Task: estimate the r2SCAN+rVV10 result for Ge1 In2 S5 (space group P$\bar{1}$).
Answer: volume 22.2 Å³/atom

Q: What does r2SCAN meta-GGA give for K1 N22 Ti22 (space group P4/mmm)?
A: The volume is 10.8 Å³/atom.

Q: What does r2SCAN meta-GGA give for Fe2 Pd1 Y2 (space group I4/mmm)?
A: The volume is 20.1 Å³/atom.

Task: estimate the r2SCAN meta-GGA result for Co2 Hf1 O6 (space group P$\bar{3}$1m).
Answer: volume 9.8 Å³/atom

Q: What does r2SCAN meta-GGA give for Mo1 O5 Sr2 (space group P2$_1$/c)?
A: The volume is 13.8 Å³/atom.

Task: estimate the r2SCAN meta-GGA result for Ge2 Ru3 (space group Pnma).
Answer: volume 14.0 Å³/atom

Task: estimate the r2SCAN+rVV10 result for Se3 Si1 (space group Cc).
Answer: volume 26.4 Å³/atom

Q: What does r2SCAN meta-GGA give for B3 H11 Li2 (space group Cmmm)?
A: The volume is 9.3 Å³/atom.

Task: estimate the r2SCAN meta-GGA result for Y2ZnGeO6 (space group I41/a).
Answer: volume 12.5 Å³/atom

Task: estimate the r2SCAN+rVV10 result for As1 Nb1 S5 (space group P$\bar{1}$).
Answer: volume 22.6 Å³/atom

Q: What does r2SCAN+rVV10 give for Br12 Cs4 Er2 Ga1 In1 (space group P$\bar{1}$)?
A: The volume is 37.7 Å³/atom.

Task: estimate the r2SCAN meta-GGA result for Cr1 Ga2 Ni2 (space group P4/nmm).
Answer: volume 12.2 Å³/atom